DFT results

| crystal | space group | system | method | remark | result |
|---|---|---|---|---|---|
| Br₄GeMn | C2/m, no. 12 | - | r²SCAN+rVV10 | - | hole effective mass (harmonic mean over directions) 1.115 mₑ; Hill shear modulus 10.97 GPa; Hill-averaged Young's modulus 28.02 GPa; maximum site-projected spin moment 4.605 Bohr magnetons; Voigt-Reuss-Hill Poisson ratio ν_VRH 0.277 |
| K4Li2AlGaP4 | I222 | +1.5% biaxial strain in the (001) plane, other dimensions held | r2SCAN meta-GGA | - | hole effective mass (harmonic mean over directions) 1.850 mₑ; energy difference ΔE with respect to the unstrained lattice 2.303 meV per atom; average in-plane stress (σ_xx + σ_yy)/2 (tensile > 0) 1.131 GPa |
| Pb₅Se₃Te₂ | C2/m, no. 12 | pressure: 1.5 GPa | DFT (PBEsol) | doubtful: the gap is so narrow that the bands may be inverted | hole effective mass (harmonic mean over directions) 0.094 mₑ |
| MgSe₈Zn₇ | I4̄2m, no. 121 | - | DFT (PBEsol) | - | hole effective mass (harmonic mean over directions) 0.248 mₑ |
| AlCsS₂ | C2/c, no. 15 | ε_[010] = -2.25%, uniaxial | DFT-LDA | - | hole effective mass (harmonic mean over directions) 1.747 mₑ; energy difference ΔE with respect to the unstrained lattice 1.227 meV per atom; uniaxial stress σ (positive in tension) -0.546 GPa |
| Ir₄S₃Sb₄Te | R3, no. 146 | lattice parameters set to Ir₄Bi₄TeS₃ values | MS-B86bl | - | hole effective mass (harmonic mean over directions) 0.446 mₑ; median optical excitation energy 3.259 eV |
| NaMgAsO4 | I-4 | - | HSE06 hybrid DFT | doubtful | hole effective mass (harmonic mean over directions) 5.769 mₑ |
| Ba₂BiO₉ScSn₂ | Cmmm, no. 65 | - | r2SCAN meta-GGA | doubtful | hole effective mass (harmonic mean over directions) 1.484 mₑ |
| C10H6I2N2O4 | P-1 | - | rVV10 | doubtful | hole effective mass (harmonic mean over directions) 3.486 mₑ |
| C₁₀H₄F₂O₂Te | Pnma, no. 62 | - | r²SCAN+rVV10 | - | hole effective mass (harmonic mean over directions) 3.918 mₑ |
| Sb₃ScSe₄Te₂ | Cm, no. 8 | ε_[010] = -1%, uniaxial | r²SCAN+D3(BJ) | - | hole effective mass (harmonic mean over directions) 0.504 mₑ; energy difference ΔE with respect to the unstrained lattice 0.654 meV per atom; uniaxial stress σ (positive in tension) -0.710 GPa |
| CdPbS₂ | P3m1, no. 156 | - | DFT (PBEsol) | doubtful | hole effective mass (harmonic mean over directions) 0.729 mₑ |
| Cd₂GeN₄Si | I4̄2m, no. 121 | - | DFT (PBEsol) | - | hole effective mass (harmonic mean over directions) 1.388 mₑ |
| C₁₂H₂₄N₂S₂ | P1̄, no. 2 | pressure: 3 GPa | r²SCAN+D3(BJ) | doubtful | hole effective mass (harmonic mean over directions) 5.407 mₑ |
| Cd₂K₂SSeTe | Cm, no. 8 | - | DFT (PBEsol) | doubtful | hole effective mass (harmonic mean over directions) 0.472 mₑ |
| O₆Ta₃Zr | R3̄, no. 148 | - | EV93 | - | hole effective mass (harmonic mean over directions) 2.747 mₑ |
| I₂O₃S₂Sn | P3₁21, no. 152 | - | r²SCAN+D3(BJ) | - | hole effective mass (harmonic mean over directions) 1.274 mₑ |
| As₂GeMg | I4̄2d, no. 122 | pressure: 2 GPa | AK13 | - | hole effective mass (harmonic mean over directions) 0.316 mₑ |
| Cu₂InLiSe₄Ti | P4̄2m, no. 111 | - | TPSS | doubtful | hole effective mass (harmonic mean over directions) 0.844 mₑ |
| Al8P4As3Sb | P3m1 | - | r2SCAN meta-GGA | - | hole effective mass (harmonic mean over directions) 0.291 mₑ |
| BrCl₁₄P₃ | I4/m, no. 87 | - | DFT (PBEsol) | doubtful | hole effective mass (harmonic mean over directions) 2.772 mₑ |
| Pd₃S₈V₂ | P3̄m1, no. 164 | - | r²SCAN+D3(BJ) | - | hole effective mass (harmonic mean over directions) 1.106 mₑ |
| S₂Sn | Fd3̄m, no. 227 | pressure: 2 GPa | DFT-LDA | - | hole effective mass (harmonic mean over directions) 0.780 mₑ |
| CdZnSnO4 | Pmma | - | DFT (PBEsol) | doubtful | hole effective mass (harmonic mean over directions) 2.974 mₑ |